Calculated properties

DFT-HSE06 gives the (010) surface of MnB4 (Pnnm) (10.7 Å film) (remark: doubtful) a density of electronic states g(E) within roughly 0.2 eV on either side of the Fermi level of 0.103 states/eV per atom and an electron spin polarization in an energy window around EF of -12.56 %.

DFT-HSE06 gives a Fe2PtPdNi2(101) slab (P4/mmm) (7.7 Å slab) a density of electronic states g(E) within roughly 0.2 eV on either side of the Fermi level of 0.367 states/eV per atom, an electron spin polarization in an energy window around EF of -30.44 % and a highest spin moment of any atom of 3.511 Bohr magnetons.

HSEsol predicts that Ba2PtAl (R3m) has a density of electronic states g(E) within roughly 0.2 eV on either side of the Fermi level of 0.876 states/eV per atom.

DFT-PBEsol gives a Si2C(100) slab (I-4m2) (6.5 Å slab) a density of electronic states g(E) within roughly 0.2 eV on either side of the Fermi level of 0.181 states/eV per atom.

DFT-HSE06 gives ThCr2Si2-type SmCo2Si2 a density of electronic states g(E) within roughly 0.2 eV on either side of the Fermi level of 0.550 states/eV per atom, an electron spin polarization in an energy window around EF of 49.61 % and a highest spin moment of any atom of 5.612 Bohr magnetons.

HSE03 predicts that a Mg5Pd6Sn(001) slab (P2/m) (19.9 Å slab) has a density of electronic states g(E) within roughly 0.2 eV on either side of the Fermi level of 0.351 states/eV per atom.

DFT-HSE06 gives a CaZrIr2Al(100) slab (I-4m2) (6.3 Å slab) (remark: doubtful) a density of electronic states g(E) within roughly 0.2 eV on either side of the Fermi level of 0.398 states/eV per atom.

r²SCAN+rVV10 gives the (110) surface of IrNi3 (P4/mmm) (11.0 Å film) a density of electronic states g(E) within roughly 0.2 eV on either side of the Fermi level of 1.286 states/eV per atom, an electron spin polarization in an energy window around EF of -47.70 % and a highest spin moment of any atom of 1.018 Bohr magnetons.

DFT-PBEsol predicts that a WO2(110) slab (Fm-3m) (6.9 Å slab) has a density of electronic states g(E) within roughly 0.2 eV on either side of the Fermi level of 0.649 states/eV per atom.

HSE12s gives a ScPt4Al3(11-20) slab (R-3m) (8.6 Å slab) a density of electronic states g(E) within roughly 0.2 eV on either side of the Fermi level of 0.342 states/eV per atom.

DFT-r2SCAN predicts that a Ti6MoCu(100) slab (I4/mmm) (6.4 Å slab) has a density of electronic states g(E) within roughly 0.2 eV on either side of the Fermi level of 1.128 states/eV per atom.

r²SCAN+D3(BJ) gives a 2D sheet of Nb2WS6 (C2/m) (2L) (remark: doubtful) a density of electronic states g(E) within roughly 0.2 eV on either side of the Fermi level of 0.319 states/eV per atom.

DFT (LDA) predicts that a NiCu4Al5(101) slab (P4/mmm) (11.6 Å slab) has a density of electronic states g(E) within roughly 0.2 eV on either side of the Fermi level of 0.307 states/eV per atom.

DFT-PBEsol predicts that a SrPdSi(001) slab (P213) (9.7 Å slab) has a density of electronic states g(E) within roughly 0.2 eV on either side of the Fermi level of 0.593 states/eV per atom.

BEEF-vdW gives a MgAu2Bi(110) slab (P4/mmm) (9.7 Å slab) a density of electronic states g(E) within roughly 0.2 eV on either side of the Fermi level of 0.339 states/eV per atom.

TASK predicts that a (100) film of CaScSe2 (about 8 Å thick ({110} on the underlying cubic axes), with Ba for the outermost Ca) has a density of electronic states g(E) within roughly 0.2 eV on either side of the Fermi level of 0.338 states/eV per atom.

DFT-HSE06 predicts that TbNiAl2 (Cmcm) has a density of electronic states g(E) within roughly 0.2 eV on either side of the Fermi level of 0.369 states/eV per atom, an electron spin polarization in an energy window around EF of -34.45 % and a highest spin moment of any atom of 6.101 Bohr magnetons.

DFT-PBEsol gives a Pu(110) slab (Fddd) (10.3 Å slab) a density of electronic states g(E) within roughly 0.2 eV on either side of the Fermi level of 2.447 states/eV per atom.

DFT-PBEsol gives the (100) surface of CaAuGa (Imm2) (9.0 Å film) a density of electronic states g(E) within roughly 0.2 eV on either side of the Fermi level of 0.535 states/eV per atom.

r²SCAN+SOC predicts that a Zr2TiAu(110) slab (P4/mmm) (6.6 Å slab) has a density of electronic states g(E) within roughly 0.2 eV on either side of the Fermi level of 1.161 states/eV per atom.

DFT-r2SCAN gives ScNiC2 (P4/nmm) a density of electronic states g(E) within roughly 0.2 eV on either side of the Fermi level of 0.392 states/eV per atom.

DFT-r2SCAN predicts that the (100) surface of Cd5SSe4 (Immm) (5.9 Å film) has a density of electronic states g(E) within roughly 0.2 eV on either side of the Fermi level of 0.283 states/eV per atom.

DFT-HSE06 gives a RhCo(110) slab (I41/amd) (7.7 Å slab) a density of electronic states g(E) within roughly 0.2 eV on either side of the Fermi level of 0.311 states/eV per atom, an electron spin polarization in an energy window around EF of -34.65 % and a highest spin moment of any atom of 2.469 Bohr magnetons.

DFT-HSE06 predicts that a ScBiSe(110) slab (P4/nmm) (5.4 Å slab) (remark: doubtful) has a density of electronic states g(E) within roughly 0.2 eV on either side of the Fermi level of 0.416 states/eV per atom.